First-principles data

## ordered In0.2Ga0.8As in Cm, No. 8, (010) facet, slab thickness = 8.1 Å
r2SCAN meta-GGA results
theoretical band gap: 1.34 eV
measured: In0.2Ga0.8As (alloy, F-43m): band gap 1.13 eV (film, 300 K, direct, epitaxial single crystal on (100) GaAs, n = 1e17 to 1e18 cm-3, electroreflectance)

## lithium peroxide in P42/mnm, No. 136, Mg incorporated on the Li sublattice, sublattice concentration 1/16
r2SCAN meta-GGA results
theoretical gap between filled and empty levels: 1.001 eV